Computed values

We ran HSE06 on a Si dangling bond (three O back bonds) near the interface of SiO2 with the polar faces of 4H-SiC (4.6 Å into the amorphous SiO2 from interface 1, the Si face, (0001), of 4H-SiC against SiO2, total charge 0, reaction: Si• + H2 → Si-H + H) (remark: one path at one site in one model; this method missed its lab check) and found that its energy of the initial state with respect to the neutral dangling bond plus free H2 is 0.04 eV, its E_TS relative to neutral DB + H2(g) is 0.50 eV, its energy of the reaction-path end point relative to the neutral dangling bond and H2 at infinite separation is 0.33 eV and its ΔE of reaction, isolated reactants to isolated products is 0.29 eV.
When an Ga3≡N• dangling bond near the Si3N4/polar GaN interfaces (1.0 Å into the GaN from interface 2, the N face, (000-1), of GaN against Si3N4, total charge 0, reaction: among the atoms of N• + H2, a step that breaks N-Si and forms N-H and Si-N) is calculated with HSE06 (remark: one path at one site in one model; the dangling bond's spin starts on another atom; not checked against measurements), the energy of the initial state with respect to the neutral dangling bond plus free H2 is -0.40 eV and the ΔE of reaction, isolated reactants to isolated products is 0.25 eV.